Simulation summary

When neutral antisite Zr on the Nb sublattice (ZrNb) in ZrNbF6 in #225 (32-atom supercell) is calculated with DFT (PBE), the average DOS within approximately ±0.4 eV of the Fermi level is 0.773 states/eV per atom.
When a neutral Mo interstitial (Mo_i) in NbW2MoSe8 in #25 (24-atom supercell) is calculated with GFN1-xTB (tight binding), the average DOS within approximately ±0.4 eV of the Fermi level is 0.418 states/eV per atom.